DFT results

Formula	Space group	Case	observed	Theory	Remark	Result
In3Al2Sb5	Imm2	-	-	PBEsol	-	lowest optical phonon at the zone centre (negative if imaginary) 37.03 cm⁻¹; mean lattice thermal conductivity at 300 K 10.01 W/(m K); mean lattice thermal conductivity at 300 K with a single isotope of each element 10.05 W/(m K)
Lu2SnSe	R-3m	-	-	PBEsol	-	lowest optical phonon at the zone centre (negative if imaginary) 84.81 cm⁻¹; resistivity from phonons at 300 K (in the basal plane) 46.66 μΩ cm; resistivity from phonons at 300 K (along c) 74.57 μΩ cm; electron-phonon coupling constant λ 0.407; electrons' mean free path at 300 K 5.537 nm
ordered Hg₀.₆Zn₀.₄Te	I-4m2	-1.2% uniaxial deformation along [001]	-	Stillinger-Weber (force field)	-	lowest optical phonon at the zone centre (negative if imaginary) 29.01 cm⁻¹
LaTeF	P6₃/mmc	-	-	r²SCAN	-	lowest optical phonon at the zone centre (negative if imaginary) 75.84 cm⁻¹; mean lattice thermal conductivity at 300 K 4.923 W/(m K); lattice thermal conductivity across the c axis at 300 K 4.536 W/(m K); lattice thermal conductivity along the c axis at 300 K 5.698 W/(m K); mean lattice thermal conductivity at 300 K with a single isotope of each element 5.048 W/(m K)
Pb₂HgO₂I₂	C2/m	-	-	r2SCAN+rVV10	-	lowest optical phonon at the zone centre (negative if imaginary) 45.49 cm⁻¹
Pd₅Hf	Cmmm	lattice parameters set to Pd₅Zn values	-	r²SCAN	-	lowest optical phonon at the zone centre (negative if imaginary) 119.6 cm⁻¹
MnCo₂Ga₃	P4/mmm	(110) plane strained biaxially by -3.6%, remaining dimensions unchanged	-	PET-OMat-S (machine-learned potential)	-	lowest optical phonon at the zone centre (negative if imaginary) 112.4 cm⁻¹
A-type Y2O3	P-3m1	+2.4% biaxial strain in the (0001) plane	unstrained Y2O3 (Ia-3): electronic permittivity 3.7 (square of refractive index), refractive index 1.914 (ceramic, at 587.6 nm)	PBEsol	-	lowest optical phonon at the zone centre (negative if imaginary) 140.1 cm⁻¹; mean electronic relative permittivity 4.532; long-wavelength refractive index (mean over directions) 2.129; birefringence (extraordinary less ordinary index) -0.018
Ag₂CaSnS₄	I-42m	-	-	PBEsol	-	lowest optical phonon at the zone centre (negative if imaginary) 33.79 cm⁻¹
ZrNi₂Si₂	I4/mmm	-	-	HSE06	-	lowest optical phonon at the zone centre (negative if imaginary) 173.6 cm⁻¹
Pb₃Sn₂ZnTe₆	C2/m	-	-	PBEsol	doubtful: differences from other cells or methods may come from unequal k-meshes, smearings or other settings	lowest optical phonon at the zone centre (negative if imaginary) -47.51 cm⁻¹
Mg₂Zn₂STe₂Se	Pm	-	-	PET-OMAD-S (machine-learned potential)	-	lowest optical phonon at the zone centre (negative if imaginary) 36.93 cm⁻¹
CuGePS	R3m	shear strain of +2.25% between the [1-100] and [11-20] directions	-	PET-OMAD-S (machine-learned potential)	-	lowest optical phonon at the zone centre (negative if imaginary) 65.76 cm⁻¹
Rh₅Zn	P4/mmm	ε_biax = +1.6% in the (001) plane	-	SevenNet-0 (machine-learned potential)	-	lowest optical phonon at the zone centre (negative if imaginary) 64.21 cm⁻¹
CsLiZn₂P₂	P-3m1	-	-	PET-OMat-S (machine-learned potential)	-	lowest optical phonon at the zone centre (negative if imaginary) 49.55 cm⁻¹
ordered RbCl₀.₂₅Br₀.₇₅	Pm-3m	-1.2% uniaxial deformation along [110]	-	PET-MAD-S 1.6+D3(BJ) (machine-learned potential)	-	lowest optical phonon at the zone centre (negative if imaginary) 32.28 cm⁻¹